{"compound": "MoSi₂(110) surface step C₂H₂(a) → CHC(a) + H(a) (tetragonal phase, Mo/Si-terminated)", "method": "r²SCAN+rVV10//rev-vdW-DF2", "remark": "not checked against measurements", "reaction energy relative to isolated adsorbed species, without coadsorbate interactions [eV]": 1.11}
{"compound": "Si₄O₅N₂ glass", "system": "reaction Si-O + HCl → Si-Cl + H-O of one molecule with one Si-O bond, at a typical Si–O–Si linkage of 167°, breaking bond 1.61 Å, target Si bonded to 2 O and 2 N, leaving O to 2 Si", "method": "rev-vdW-DF2 on r²SCAN+rVV10 geometries", "remark": "the same calculation in r2SCAN+rVV10 missed its lab check on reaction energies; a learned potential made the glass", "energy of the product minus that of the free molecule plus the empty glass [eV]": 1.16}
{"compound": "P on Si's site with added H near the interface of nitrided SiO2 on the polar faces of 4H-SiC", "system": "0.7 Å deep on the 4H-SiC side of interface 1, nitrided SiO₂/Si-face 4H-SiC(0001)", "method": "DFT (r2SCAN)", "remark": "one site in one model; not checked against measurements", "binding energy (bound if positive) versus interstitial H at a depth of 4.9 Å in 4H-SiC, Fermi energy at the VBM of 4H-SiC [eV]": 1.50, "binding energy (bound if positive) versus interstitial H at a depth of 4.9 Å in 4H-SiC, Fermi energy at mid-gap of 4H-SiC [eV]": 3.01, "binding energy of H (positive for bound) referenced to the H interstitial 4.9 Å deep in 4H-SiC, EF at the conduction-band minimum of 4H-SiC [eV]": 3.18}
{"compound": "O vacancy in the interfacial region of orthorhombic Hf₀.₅Zr₀.₅O₂(100) on amorphous SiO₂", "system": "1.8 Å into the orthorhombic Hf0.5Zr0.5O2 from interface 1, total charge +2, reaction: H in the O vacancy + H on a nearby anion → the vacancy + H2", "method": "r²SCAN + transition-state theory with a kT/h prefactor", "remark": "one path at one site in one model; may include a change elsewhere in the stack; not checked against measurements", "log10 of the ZPE-corrected reverse rate constant in s⁻¹ at 125 °C": -28.0, "log10 of the ZPE-corrected reverse rate constant in s⁻¹ at 400 °C": -11.1}
{"compound": "beta-gallium oxide", "system": "Ge_Ga–C_O pair, 0 charge state, total spin 1/2, 4-coordinate Ga site (average Ga–O distance 1.84 Å) and 3-coordinate O site (average O–Ga distance 1.87 Å), approximate point group C1", "method": "r²SCAN on HSE06 geometries", "net unpaired spin on all carbon atoms combined [electrons]": 0.81, "net unpaired spin on all gallium atoms combined [electrons]": 0.00, "net unpaired spin on all germanium atoms combined [electrons]": 0.02, "net unpaired spin on all oxygen atoms combined [electrons]": 0.17}
{"compound": "α-quartz silica", "system": "Cuᵢ–C_O pair, ground-state configuration in each charge state", "method": "DFT (r2SCAN)", "remark": "not checked against measurements", "relaxation volume of the defect with charge 0 [Å3]": 25.3}
{"compound": "reaction Al(N(CH3)2)2(Me-amd)* → Al(N(CH3)2)2* + Me-amd* on Al/Cu-terminated θ-CuAl2(101)", "system": "Me-amd: N,N'-dimethylacetamidinate", "method": "rev-vdW-DF2", "remark": "this method puts whole depositions too far uphill", "reaction energy relative to isolated adsorbed species, without coadsorbate interactions [eV]": 0.12}
{"compound": "hexagonal gallium nitride", "system": "Mg_Ga–Cd_Ga pair, charge 0, spin 1, about Cs symmetry, nucleus: Mg with 4 N at 2.02 to 2.06 Å, part of the defect, 2.06 Å from the atom with the most spin", "method": "PBEsol on HSE06 geometries", "remark": "the isotropic part lacks core polarization", "²⁵Mg Fermi contact term a_iso [MHz]": 1.62, "axial component b of the ²⁵Mg hyperfine tensor (A∥ = A_iso + 2b) [MHz]": -0.26}
{"compound": "bare rutile TiO2(110)", "system": "ordered monolayer of the thiol C12H10S (R-SH → RS* + H*, R = biphenyl-4-yl, H* on a surface anion), 2.61 molecules per nm², 1 per cell", "method": "BEEF-vdW on rev-vdW-DF2 geometries", "remark": "not checked against measurements; sensitive to the slab's thickness", "SAM formation energy per molecule vs the unfunctionalized surface and gas-phase precursor (negative if exothermic) [eV]": -0.94}
{"compound": "pristine platinum (100) surface", "system": "recoil ejection of Pt from the surface, single trajectory, 7.418 eV recoil of the topmost Pt atom along the outward surface normal, 8 Pt–Pt bonds to the substrate, cell area 1.23 nm², T = 0 K", "method": "r²SCAN molecular dynamics", "strongest attractive force pulling the platinum atom back towards the surface [eV/Å]": 2.76, "vertical distance risen by Pt at the point of strongest force [Å]": 1.82, "exit angle relative to the surface normal as the platinum breaks free [deg]": 2, "E∥ of Pt as it clears the surface [eV]": 0.00, "slab kinetic energy at the moment of Pt escape [eV]": 0.65, "maximum atomic displacement in the slab as the Pt atom clears the surface [Å]": 0.29}
{"compound": "amorphous In-Ga-Zn-O (In:Ga:Zn = 1:3:6)", "system": "O atom (bonded to 1 Ga and 2 Zn; 3.61 Å from the defect) at interstitial H (charge -1; as a hydroxyl; nearest metals Zn at 2.4 Å, Ga at 2.4 Å, Ga at 2.6 Å, Ga at 2.8 Å and Zn at 3.1 Å)", "method": "DFT (r2SCAN)", "remark": "not checked against measurements; a learned potential made the glass; metals trap two of the electrons, and in HSE06 such forms are almost never as stable as charge +1; without the cell's charged background, about 0.2 eV higher per unit of positive charge; with the core hole its sign may differ", "O 1s binding energy shift in the initial-state approximation, relative to the O mean in the pristine film [eV]": -0.20, "initial-state O 1s core-level shift (CLS) from the same atom's binding energy in the pristine structure [eV]": 0.20}
{"compound": "amorphous ternary oxide containing gallium and zinc in a mole ratio of 1 to 5", "system": "hydroxyl's O at an O vacancy holding two H (charge +2)", "method": "DFT (r2SCAN)", "remark": "such values missed their lab check; a learned potential made the glass; some sites include a lasting rearrangement of the glass", "site-averaged magnitude of C_Q for ¹⁷O (7 sites) [MHz]": 6.11, "¹⁷O NMR quadrupolar coupling magnitude abs(C_Q), lowest of 7 sites [MHz]": 5.01, "max abs(C_Q) of ¹⁷O over 7 sites [MHz]": 6.92, "¹⁷O C_Q magnitude std. dev. (1σ, 7 sites) [MHz]": 0.67}
{"compound": "HNMe2 adsorbed on AlN(10-10), with one NH2 on each top Al and one H on each top N", "system": "adsorbed without dissociation, 1.08/nm²", "method": "r²SCAN+rVV10", "d_min(H···N) of N-H···N hydrogen bonds, adsorbate H to acceptor [Å]": 2.15}
{"compound": "Si(100)-(2×1):F with one F per dimer Si atom", "system": "one impact of a neutral 25 eV Kr atom, incident along the surface normal, on a trajectory passing 1.31 Å from the Si atom 2.5 Å below the top and 0.63 Å from the Si atom 3.9 Å below the top, substrate at 0 K, depth measured down from the topmost host atom, negative above it", "method": "r²SCAN molecular dynamics", "remark": "one trajectory, not a mean", "distance between the projectile and the closest atom at time 636.2 fs [Å]": 2.43}
{"compound": "single interstitial Rh atom in a-Ga₂O₃", "system": "charge state +1, EF at midgap, averaged over the lowest-energy site of each cell", "method": "DD-PBE0 on r²SCAN geometries", "remark": "not checked against measurements; a learned potential made the glass", "dissolution energy with respect to a free Rh atom [eV]": -4.13}
{"compound": "pristine tungsten (110) substrate", "system": "C atom (bonded to H, 2 C and Ru; C-C 1.44 to 1.51 Å, C-Ru 2.15 Å; one of 2 alike) of intact adsorbed (benzene)(1,3-cyclohexadiene)ruthenium, at a coverage of 0.88/nm²", "method": "r²SCAN ΔSCF on r²SCAN+rVV10 geometries", "remark": "not checked against measurements; partly dissociated, with a bond stretched by over 18%", "core-level C 1s binding-energy shift (relative to C bonded to H, 2 C and Ru in gaseous Ru(C6H6)(chd), a weighted mean over 7 such atoms, after adding the adsorbate-free surface's work function) [eV]": -1.00, "initial-state part of the C 1s shift (relative to C bonded to H, 2 C and Ru in gaseous Ru(C6H6)(chd), a weighted mean over 7 such atoms, after adding the adsorbate-free surface's work function) [eV]": 1.16, "final-state (screening) part of the C 1s shift (relative to C bonded to H, 2 C and Ru in gaseous Ru(C6H6)(chd), a weighted mean over 7 such atoms, after adding the adsorbate-free surface's work function) [eV]": -2.16}
{"compound": "monoclinic HfO₂(1̄11) hydroxylated to 2.3 terminal OH/nm² and 2.3 bridging OH/nm²", "system": "reaction O-H* + O-SiH2(NEt2)* → (O)2SiH2* + HNEt2 (later ligand exchange; following O-H* + SiH2(NEt2)2 → O-SiH2(NEt2)* + HNEt2; the grafted Si is bonded to one O of the surface), in-plane supercell area of 1.31 nm²", "method": "r²SCAN+rVV10", "remark": "not checked against measurements", "reaction energy to the separated products, at the best site found [eV]": 0.67}
{"compound": "amorphous ternary oxide containing indium and gallium in a mole ratio of 3 to 1", "system": "O atom (bonded to 3 In and 1 Ga; 2.92 Å from the defect) at an O vacancy (charge +2; the missing O was bonded to 3 In and 1 Ga; nearest metals In at 2.1 Å, Ga at 2.4 Å, In at 2.5 Å, In at 2.7 Å and Ga at 3.3 Å)", "method": "HSE06 on r²SCAN geometries", "remark": "such values missed their lab check; a learned potential made the glass", "¹⁷O QCC (C_Q) [MHz]": 1.90}
{"compound": "zinc-blende GaSb", "space_group": "F-43m", "system": "Cr on Ga's site, in its lowest form at each charge", "method": "DD-r²SCAN", "remark": "not checked against measurements", "lowest principal value of the force dipole tensor at defect charge q = -1, Fermi level at the top of the valence band (positive when it dilates the crystal) [eV]": -2.1, "elastic dipole tensor, middle principal component, q = -1, EF at VBM, positive if the defect expands the lattice [eV]": 2.7, "largest principal elastic dipole component, q = -1, Fermi level referenced to and set at the VBM (positive sign for lattice dilation) [eV]": 2.7}
{"compound": "hydroxyl-bearing (111) face of Y₂O₃ (bixbyite structure) with 3.1 OH per nm² in bridging sites", "system": "band of the rock of CH3 bonded to Si (the highest in wavenumber of 3 such; 3 modes per cell) at the reacting site after the step O-H* + SiMe3(NMe2) → O-SiMe3* + HNMe2, in-plane cell area of 1.9 nm²", "method": "DFT (PBEsol)", "remark": "not checked against measurements; the product may have lower forms", "infrared intensity per cell for polarization perpendicular to the surface [km/mol]": 14}
{"compound": "Si₃N₄/Si(001) stack", "system": "interstitial H (charge +1; 0.4 Å into the amorphous Si3N4 from the interface; nearest its centre are H at 0.0 Å, N at 1.0 Å and Si at 2.3 Å) in a stack", "method": "PBEsol on HSE06 geometries", "remark": "atoms' shifts narrowly missed their lab check; one small model of the interface; a bond of the stack has broken", "initial-state contribution to the defect-induced N 1s binding-energy shift of an atom 1.0 Å from the defect's center [eV]": 0.64, "defect-induced initial-state Si 2p binding-energy shift for one atom 2.3 Å from the defect center (lower-valued of 2 site types at that distance) [eV]": 0.30, "initial-state ΔBE(Si 2p) due to the defect (single atom, higher ΔBE of 2 site types 2.3 Å from defect center) [eV]": 0.38, "initial-state contribution to the defect-induced N 1s binding-energy shift of an atom 2.7 Å from the defect's center [eV]": 0.38, "defect-induced initial-state N 1s binding-energy shift for one atom 3.1 Å from the defect center (lower-valued of 2 site types at that distance) [eV]": 0.26, "initial-state ΔBE(N 1s) due to the defect (single atom, higher ΔBE of 2 site types 3.1 Å from defect center) [eV]": 0.61}
{"compound": "diamond-cubic germanium", "space_group": "Fd3̄m", "system": "Oᵢ–N_Ge pair, at the measured lattice, charge +1, Cs symmetry, local vibrational mode: the 3rd highest of 5, shared by the defect's O and N", "method": "DFT (r2SCAN)", "harmonic wavenumber shift Δν on substituting ¹⁸O for ¹⁶O at the defect's oxygen site [cm-1]": -7.1, "harmonic ¹⁴N → ¹⁵N isotope shift for the defect N atom [cm-1]": -4.4}
{"compound": "amorphous ternary oxide containing gallium and zinc in a mole ratio of 1 to 2", "system": "Zn atom (bonded to 4 O; 3.69 Å from the defect) at interstitial H (charge -1; as H on metal; nearest metals Ga at 1.5 Å, Ga at 2.6 Å, Zn at 2.9 Å, Zn at 3.0 Å and Ga at 3.1 Å)", "method": "DFT (r2SCAN)", "remark": "such values missed their lab check; a learned potential made the glass; usually not the lowest form at this charge; includes a lasting rearrangement of the glass; the sign means little, as η is near 1", "zinc-67 quadrupolar coupling C_Q [MHz]": -16.7, "asymmetry parameter of the nuclear quadrupole interaction": 0.97}
{"compound": "interstitial O near the interface of Al2O3 on Al0.25Ga0.75N(0001)", "system": "0.9 Å into the amorphous Al2O3 from interface 1, the Ga face, (0001), of Al0.25Ga0.75N against Al2O3, bonded to 3 Al at charge +1, bonded to 3 Al at charge -2", "method": "DFT (r2SCAN)", "remark": "one site in one model; the defect moves or rebonds away from this site; its depth differs with its charge; the same calculation in HSE06 missed its lab check", "defect effective U parameter centered on charge state 0 [eV]": 1.24}